We ran transition-state theory on HSE06-D3(BJ)//r²SCAN+rVV10 on the reaction SiH3Cl(g) → SiH3* + Cl* (dissociative adsorption) at two top atoms that face each other across a trough (bare Si and bare Si) on otherwise H-covered Si(110) (1.25 nm² cell) (remark: r2SCAN+rVV10 missed its lab check on barriers) and found that its log10 of the rate constant of crossing the barrier in s⁻¹ (from the adsorbed state, 800 °C) is 10.0 and its log10 of the rate constant of crossing the barrier in s⁻¹ (from the adsorbed state, 1000 °C) is 10.3.

We ran rev-vdW-DF2 on the band of the antisymmetric deformation of CH3 bonded to Si (mixed with the umbrella of CH3 bonded to N; 7 modes per cell) at the reacting site after the step SiMe3(NMe2) → SiMe3* + NMe2* on clean (111) surface of gold (simulation cell of 1.2 nm²) (remark: such values missed their lab check in r2SCAN+rVV10; the real surface's full reconstruction is left out; the product may have lower forms) and found that its harmonic wavenumber (intensity-weighted mean) is 1396 cm-1.